Calculated properties

| Compound | System | Functional | Remark | Result |
|---|---|---|---|---|
| O vacancy with added 2 H near the interface of SiO2 on the polar faces of 4H-SiC (model 3) | depth 0.8 Å in a-SiO₂ from interface 1, on Si-face 4H-SiC (0001) | HISS | one site in one model; not checked against measurements | passivation reaction energy referenced to H₂ molecules, with the Fermi level at midgap of 4H-SiC (negative = exothermic) -0.56 eV |
| H-containing O vacancy near the interface of Al₂O₃ on an As-terminated In₀.₅Ga₀.₅As(001) surface | depth 1.8 Å into a-Al₂O₃ above interface 1, the upper In₀.₅Ga₀.₅As(001) face with As termination | r²SCAN | one site in one model; not checked against measurements | passivation energy ΔE_pass w.r.t. molecular H₂ at EF − E_VBM = Eg/2 in In₀.₅Ga₀.₅As (< 0 if exothermic) -0.45 eV |